DFT results

interstitial H near the interface of SiO2 on the polar faces of 4H-SiC, 4.1 Å into the amorphous SiO2 from interface 2, the C face, (000-1), of 4H-SiC against SiO2, bonded to 1 O at charge +1, bonded to 1 Si at charge -1
functional: HISS
remark: one site in one model; the same calculation in HSE06 missed its lab check
defect level (+1/-1) above EV of 4H-SiC: 2.98 eV